With r2SCAN, we obtain for CaRuNiSi2 [I-4m2] a formation energy from the elements of -0.7 eV per atom.

With r2SCAN, we obtain for CdHg$_{5}$S$_{2}$Se$_{4}$ [#1] a formation energy from the elements of -0.3 eV per atom.

Calculations on RbAsH$_{2}$ [#44] with LDA yield a formation energy from the elements of -0.4 eV per atom.

Calculations on ZrMn$_{2}$Co$_{2}$Cu [#44] with LDA (remark: not the ground state; doubtful: it includes the strain energy of another functional's geometry) yield a formation energy from the elements of -0.1 eV per atom.

With MS-PBEl, we obtain for PdNiSn2 [P4/mmm] (remark: doubtful: it includes the strain energy of another functional's geometry) a formation energy from the elements of -0.2 eV per atom.

With BEEF-vdW, we obtain for Cs$_{2}$AgAuTe$_{2}$ [#187] a formation energy from the elements of -0.7 eV per atom.

With PBEsol, we obtain for Os2S5 [C2/m] a formation energy from the elements of 0.0 eV per atom.

With MS-PBEl, we obtain for WSi$_{2}$C$_{3}$ [#186] a formation energy from the elements of 0.2 eV per atom.